r2SCAN+rVV10 predicts that CO adsorbed on amorphous Si3N4 with 4.3 F and 4.3 NH per nm² (coverage 0.86 per nm², reacted: its C on 1 N and 1 Si, inserted into a surface bond, and in the surface 1 Si-N bond opened) (remark: not checked against measurements; one small patch, and a learned potential made the glass; the surface is metastable, as it has a lower form; other products may be lower) has an adsorption energy with surface reaction, referenced to the gas-phase molecule (exothermic negative) of -0.55 eV.
HSE06 hybrid DFT gives a defect pair of Hf-site Ti and Hf-site Al (Ti_Hf–Al_Hf) in HZO (HfZrO4) [Pc] (polar orthorhombic phase, Hf and Zr in alternate (001) planes, charge -2, spin 1/2, about C1 symmetry, nucleus: Zr with 7 O at 2.05 to 2.24 Å, 3.39 Å from the atom with the most spin) (remark: hardly checked against measurements for such a metal; the isotropic part lacks core polarization) a ⁹¹Zr anisotropic hyperfine coupling constant b (A∥ = a + 2b) of 0.33 MHz.
RPBE//r2SCAN+rVV10 gives the ligand transfer F* + B(CH3)3 → CH3* + BF(CH3)2, which hands CH3 to the added Al atom (originally bonded to 5 F) on defective α-AlF3(01-12) surface with one AlF3 added as an ad-unit (A = 1.92 nm² per surface cell) (remark: not checked against measurements) an adsorption energy of the unreacted molecule (negative = exothermic) of 0.27 eV, a reaction energy before product desorption, relative to the separated reactants of 0.39 eV and an E_rxn for the most stable form of the surface found, isolated reactants to isolated products of 0.14 eV.
transition-state theory on PBEsol predicts that a Ti adatom on Rh(110) (remark: the same calculation in r2SCAN+rVV10 missed its lab check on barriers; the adatom is metastable, as it's lower once it enters or rearranges the surface; the prefactor is assumed, and may be tenfold off) has a per-path rate constant for adatom exchange with a surface atom at 25 °C of 2.4e+06 s⁻¹, a per-path rate constant for adatom exchange with a surface atom at 100 °C of 3.5e+07 s⁻¹, a per-path rate constant for adatom exchange with a surface atom at 250 °C of 7.5e+08 s⁻¹ and a per-path rate constant for adatom exchange with a surface atom at 400 °C of 4.1e+09 s⁻¹.
optB86b-vdW on r2SCAN geometries predicts that Cu diffusion via vacancies in tetragonal Ru2Al3 [I4/mmm] (on the Al sublattice, in a pair with one Al vacancy) (remark: not checked against measurements) has a vacancy–solute binding energy, positive for attraction of -0.02 eV.
rev-vdW-DF2 predicts that the band of the O-H stretch of OH bonded to Hf (the 2nd highest in wavenumber of 3 such; one mode per cell) at the reacting site before the step Hf-O-H* + ZnEt2 → Hf-O-ZnEt* + C2H6 (earlier: HfCl4 binds at O-H and loses Cl as HCl, then H2O replaces the grafted group's Cl with OH, releasing HCl (three times)) on (101) surface of α-cristobalite SiO2 with 4.9 Q³ silanols/nm² (A_cell = 1.6 nm²) (remark: not checked against measurements) has an out-of-plane IR intensity per cell of 0.6 km/mol.
optB88-vdW//rev-vdW-DF2 gives the reaction Ir(MeCp)(cod)* + O* → Ir(cyclo[CCH2CH2CHCHCH2CH2CH])(MeCp)* + OH* on Ir(111) precovered with 7.4 O per nm² (1.61 nm² cell, cod: 1,5-cyclooctadiene) (remark: the same calculation in rev-vdW-DF2 missed its lab check on clean surfaces' barriers; includes a transfer of charge that depends on the cell, and is probably overstated) an E_TS − E_IS, with the reactants adsorbed separately as the initial state of 1.28 eV.
HSE06 hybrid DFT gives an O vacancy with added 2 H near the interface of amorphous Al2O3 on amorphous SiO2 (2.6 Å into the amorphous Al2O3 from interface 1) (remark: one site in one model; the passivant doesn't stay bonded at the defect) a net magnetic moment (spin only) in charge state +1 of 1 μ_B and a highest Hirshfeld atomic spin density, on Al, q = +1 of 0.51 μ_B.